Computed values

Within r2SCAN, Ti3Ga3Na4O12Cl (space group P-43n, No. 218) is found to have a density of 2.79 g/cm³, an energy relative to the most stable decomposition products of 40 meV/atom and an E_coh per atom of 5.24 eV/atom.

Cr3GeB4 (space group Pmmm, No. 47) was studied in PBEsol, where its density equals 6.61 g/cm³, its energy relative to the most stable decomposition products equals 145 meV/atom and its D(EF) equals 0.53 per eV per atom.

W2Si3O12 (space group Cccm, No. 66) was studied in PBEsol, where its density equals 5.02 g/cm³ and its energy relative to the most stable decomposition products equals 48 meV/atom.

Within r2SCAN, IrLaCa2Sr (space group C2/m, No. 12) is found to have a density of 4.52 g/cm³, an E_coh per atom of 3.72 eV/atom and a D(EF) of 0.75 per eV per atom.

Cs3As6P (space group P4_1, No. 76) was studied in r²SCAN+rVV10, where its density equals 3.95 g/cm³, its energy relative to the most stable decomposition products equals 11 meV/atom and its E_coh per atom equals 2.92 eV/atom.

Nb2MgO4 (space group P6_3/mmc, No. 194) was studied in r2SCAN, where its density equals 5.41 g/cm³, its energy relative to the most stable decomposition products equals 96 meV/atom and its E_coh per atom equals 6.36 eV/atom.

Within r2SCAN, VAlMg2O6 (space group R3, No. 146) is found to have a density of 3.85 g/cm³, an energy relative to the most stable decomposition products of 82 meV/atom and an E_coh per atom of 5.78 eV/atom.

(C2H6)(CH4)(HCl)2(PCl2F) (space group P1, No. 1) was studied in r²SCAN+rVV10, where its density equals 1.41 g/cm³, its energy relative to the most stable decomposition products equals 33 meV/atom and its E_coh per atom equals 3.42 eV/atom.